DFT results

Compound	System	Method	Remark	Result
an O vacancy with added NH near the interface of amorphous HfO2 on amorphous InGa3Zn2O8	0.7 Å into the amorphous InGa3Zn2O8 from interface 1	TASK	one site in one model; the passivant doesn't stay bonded at the defect; includes a wider rearrangement of the stack; the same calculation in HSE06 missed its lab check	(+5/0) charge transition level above the a-InGa<sub>3</sub>Zn<sub>2</sub>O<sub>8</sub> VBM 1.39 eV
restructured clean β-Si<sub>3</sub>N<sub>4</sub>(0001) after a surface chlorine uptake of 4.0 atoms nm⁻²	reaction HCl(g) → Cl(surface) + 1/2 H2(g), 1.50 nm² cell	r²SCAN+rVV10	not checked against measurements; a rebuilt layer, which a real surface needn't reach; its edge-sharing tetrahedra may be unusually reactive	mean energy of reaction for building up this coverage from zero -1.56 eV
pristine Ni(111)	ordered monolayer of the phosphonic acid C8H19O3P (R-PO(OH)2 → RPO3* + H2, R = octyl), 4.81 molecules per nm², 1 per cell	r²SCAN+rVV10 on rev-vdW-DF2 geometries	not checked against measurements; uncertain by about 0.2 μB	spin moment change Δm<sub>s</sub> of the FM slab on coating 0.1 μB per molecule
dissociation of adsorbed SiH<sub>2</sub>Cl<sub>2</sub> into SiH<sub>2</sub>Cl* and Cl* on the Ru/Si-terminated (110) surface of CsCl-type RuSi at an extra Si precoverage of 14.4 nm⁻²	0.97 nm² cell	optB88-vdW//rev-vdW-DF2	the same calculation in rev-vdW-DF2 missed its lab check on clean surfaces' barriers; the surface itself rearranges	reverse E<sub>a</sub> relative to isolated adsorbed products 1.58 eV